DFT results

With DD-r²SCANH, we obtain for neutral antisite Cd on the Sn sublattice in ordered Cd1.5Zn0.5SnO4 in #44 (28-atom supercell) (remark: doubtful: the moment doesn't fit the electron count, so bands are partly filled on this k-mesh) a calculated widest gap near the Fermi level of 1.208 eV, a calculated gap between filled and empty levels of 0.000 eV, a net spin moment of the cell of 1 μB and a largest spin moment on one atom of 0.652 μB.
With HSE06, we obtain for CoSe2 (cobalt diselenide) in #227 (remark: doubtful: it includes the strain energy of another functional's geometry) an energy of formation of -0.2 eV per atom. In the lab, CoSe2 (Pa-3) shows a formation enthalpy of -105.5 kJ/mol (298.15 K, selected mean of calorimetric and electrochemical cell values).
With PBEsol+DMFT, we obtain for Cr substituting for Fe in L10 NiFe in P4/mmm (1 in 16) a largest lasting moment of a d shell in the paramagnet of 2.256 μB and a largest instantaneous moment of a d shell of 2.696 μB.
Calculations on the (11-20) RhMg2Sr surface in #160 (4.6 Å thick) with HSE06 (remark: doubtful: it includes the strain energy of another functional's geometry) yield a surface energy of 0.6 J/m².
Calculations on the (100) Ga2Pt2Ca surface in #129 (8.2 Å thick) with PBEsol yield a surface energy of 1.2 J/m².
With PET-OMat-S (machine-learned potential), we obtain for Ag6Sr2Ba in #191 a lowest optical phonon at the zone centre (negative if imaginary) of 50.22 cm⁻¹.
Calculations on neutral antisite In on the Sb sublattice (next to 1 Al and 3 In) in AlIn6As5Sb2 in #1 (28-atom supercell) with r²SCAN yield a mean outward shift of the defect site's first shell of neighbours of 0.002 Å and a largest shift of a host atom of 0.116 Å.
Calculations on GaSc5Te4 in #87 with MACE-MPA-0 (machine-learned potential) yield a lowest optical phonon at the zone centre (negative if imaginary) of 60.05 cm⁻¹.
With MS1, we obtain for a Sn dopant on a Ga site in GaZn2AgSe4 in #6 (1 out of 4) (remark: doubtful: it includes the strain energy of another functional's geometry) a substitution energy of 1.1 eV.
Calculations on L12 AgPt3 with HSE06 yield a density of states within about 0.4 eV of the Fermi level of 0.671 states/eV per atom.
Calculations on BiRh9P5 in #1 (two dopants in close proximity) with r²SCAN yield a density of states within about 0.4 eV of the Fermi level of 0.399 states/eV per atom.
With HSE06, we obtain for the (11-20) surface of PtSbSe in P3m1 (11.7 Å film) a work function of 5.1 eV.
Calculations on AgIn2Sn2 in I4mm with GAM yield a density of states within about 0.4 eV of the Fermi level of 0.458 states/eV per atom.
Calculations on Pd5Pt in #187 with PBEsol (remark: without LO-TO splitting) yield a top optical phonon of 221 cm⁻¹.
Calculations on the (100) ordered Mg0.4Zn0.6S surface in #44 (3.9 Å thick) with HSE06 yield a surface energy of 0.4 J/m².
Calculations on CdK2SbH in #11 with mBEEF yield a calculated smallest direct gap of 1.076 eV.
Calculations on NaHS (sodium hydrosulfide) in #26 with HSE06 yield a calculated band gap of 4.2 eV.
With r²SCAN, we obtain for the (110) surface of CaAgF4 in I41/a (8.1 Å film) an electron affinity of 7.3 eV.
Calculations on neutral antisite Sn on the Mn sublattice in SnMnCuSe4 in #74 (pure-element reservoirs, 28-atom supercell) with GAM (remark: doubtful: it includes the strain energy of another functional's geometry) yield a defect formation energy of 1.3 eV.
With r²SCAN, we obtain for B substituting for N in TaMoN in P4/nmm (1 in 8) (remark: doubtful) a substitution energy of 1.7 eV.
With PBEsol, we obtain for a Hf dopant on a Sr site (12-fold site) in InZnSr6 in #12 (1 out of 24) a density of states within about 0.4 eV of the Fermi level of 1.062 states/eV per atom.
Calculations on a Bi dopant on a Zn site in kesterite-type CZTS (1 out of 4) with PET-OMat-S (machine-learned potential) yield a substitution energy of 2.3 eV.
Calculations on Ru8SiGe7 in R3 with r²SCAN yield an energy of mixing from RuSi and RuGe in the P213 structure of 5.753 meV/atom.
With LAK, we obtain for SnCuPd in #129 (remark: doubtful) a density of states within about 0.4 eV of the Fermi level of 0.442 states/eV per atom.
With HSE06, we obtain for InGa6As5Sb2 in Imm2 a calculated widest gap near the Fermi level of 0.486 eV and a calculated gap between filled and empty levels of 0.486 eV.
With HISS, we obtain for the (001) surface of RbSmC2O6 in C2/c (6.7 Å film) a largest spin moment on one atom of 4.893 μB.
Calculations on SrSc2SnO6 in R3 with HSE06 yield a calculated band gap of 5.7 eV.
With MACE-MPA-0 (machine-learned potential), we obtain for Ag3AuLa3 in #44 (remark: without LO-TO splitting) a top optical phonon of 144 cm⁻¹.
Calculations on a neutral vacant Al site (site 1 of 3) in ordered Sc0.5Al0.5N in #99 (pure-element reservoirs, 48-atom supercell) with PBEsol yield a defect formation energy of 6.9 eV.
With PBEsol, we obtain for the (10-10) surface of Sc2HfZn6 in P6/mmm (19.3 Å film) a work function of 4.2 eV.
With HSE06, we obtain for a neutral vacant vanadium site in VBiSrO5 in #2 (32-atom supercell) a calculated widest gap near the Fermi level of 2.496 eV, a calculated gap between filled and empty levels of 2.496 eV, a net spin moment of the cell of 1 μB and a largest spin moment on one atom of 0.329 μB.
With r²SCAN+D3(BJ), we obtain for RhAgCuI6 in #146 an energy of formation of -0.5 eV per atom.